Calculated properties

compound, space group, system, functional, remark, result
Ga6As3PN2, P1, -, PBE0, -, calculated bandgap 2.5 eV
SrNiO2(001), No. 63, 5.6 Å thick, DFT (PBEsol), -, surface energy per unit area 1.1 J/m2
hafnium monocarbide, No. 186, "neutral vacant C site (site 2 of 2), 32-atom host supercell", DFT (PBE), "doubtful: the moment doesn't fit the electron count, so bands are partly filled on this k-mesh", total magnetization of the cell 1.435 μ_B; largest atomic spin magnetic moment 0.077 μ_B
TaNbMoWAs8, No. 8, -, PET-OMAD-S (machine-learned potential), -, E_form -0.4 eV atom⁻¹
willemite-II trisilicon tetranitride, No. 220, "neutral vacant Si site, in the nitrogen-rich limit, using a cell of 28 atoms", DFT (PBEsol), doubtful: it includes the strain energy of another functional's geometry, defect formation enthalpy ΔHf 8.2 eV
In2Al3P2As3(11-20), No. 160, 8.1 Å thick, DFT (LDA), -, E_vac − E_CBM 4.4 eV
Sc4Y3N7, No. 12, "neutral vacant Y site (site 1 of 2), 42-atom host supercell", DFT (PBEsol), "doubtful: the moment doesn't fit the electron count, so bands are partly filled on this k-mesh", total magnetization of the cell 1.355 μ_B; largest atomic spin magnetic moment 0.201 μ_B
Eu3Sb5O12, No. 217, "neutral interstitial O, 40-atom host supercell", hybrid DFT (HSE06), -, calculated energy separation between the highest filled and lowest empty states 1.848 eV; total magnetization of the cell 36 μ_B; largest atomic spin magnetic moment 5.886 μ_B
Li2TaNbO6, R3, -, PET-OMAD-S (machine-learned potential), -, shear modulus (VRH average) 34.73 GPa; polycrystalline Young's modulus (Hill) 91.79 GPa; enthalpy of mixing ΔH_mix from the R-3 end members LiNbO3 and LiTaO3 1.604 meV atom⁻¹; VRH Poisson's ratio 0.322; longitudinal wave velocity of the polycrystalline aggregate 4.790 km s⁻¹; polycrystalline shear wave velocity 2.456 km s⁻¹
CsRbAu2, No. 123, -, DFT (r2SCAN), -, enthalpy of mixing ΔH_mix from the Pm-3m end members CsAu and RbAu 7.809 meV atom⁻¹
Sn2S3Se, No. 1, "Sn-site Nb (site 3 of 4), 1-in-8 replacement", PBE0, -, calculated widest DOS gap near the Fermi level EF 0.446 eV; calculated energy separation between the highest filled and lowest empty states 0.000 eV
Mg3Sn(0001), No. 194, 7.8 Å thick, DFT (PBEsol), doubtful, electronic density of states near the Fermi level (within about 0.2 eV) 0.591 states/eV per atom
Ga2InP2As, Imm2, "(010) surface, 12.0 Å film", PET-OMAD-S (machine-learned potential), -, surface energy per unit area 0.8 J/m2
LiNbO3-type ZnGeO3, R3c, "(11-20) surface, 7.5 Å film", PBEsol+D3, -, ionisation energy 6.9 eV
Na3BN2, No. 14, -, DFT (PBE), -, E_form -0.5 eV atom⁻¹
spinel dizinc stannate, No. 227, "neutral vacant Zn site, 28-atom host supercell", DFT (PBEsol), -, total magnetization of the cell 1.999 μ_B; largest atomic spin magnetic moment 0.146 μ_B
CoPtSi2, No. 31, -, DFT (PBEsol), -, cell volume per atom 13 A^3/atom
CaCl2-type VO2, Pnnm, "neutral V vacancy, 24-atom cell", vdW-DF2, -, electronic density of states near the Fermi level (within about 0.4 eV) 0.290 states/eV per atom; spin polarization near the Fermi level 70.09 %; total magnetization of the cell 2.957 μ_B; largest atomic spin magnetic moment 0.945 μ_B
AlInN2, P3m1, "S substituting for N (site 2 of 6), 1 in 24", PBEsol+D3(BJ), doubtful: it includes the strain energy of another functional's geometry, substitutional energy 2.3 eV
Zr2PdZn, -, "(110)-oriented film, thickness ~10 Å, Au replacing the outermost Pd atoms", DFT (PBE), -, electronic density of states near the Fermi level (within about 0.2 eV) 1.082 states/eV per atom
SrRu2As2, I4/mmm, "(100) surface, 4.2 Å film", r²SCAN+SOC, doubtful, electronic density of states near the Fermi level (within about 0.2 eV) 0.588 states/eV per atom
PdNi, R-3m, -, DFT (r2SCAN), -, total magnetic moment per atom 0.6 Bohr magnetons per atom
TaNbC2(010), No. 12, 4.7 Å thick, DFT (r2SCAN), -, E_vac − EF 4.0 eV
SnSi3Ge4, No. 6, "neutral Ge-on-Si antisite defect (next to 1 Ge and 3 Si), 32-atom supercell, referenced to the pure elements", PET-OMat-S (machine-learned potential), -, defect formation enthalpy ΔHf -0.1 eV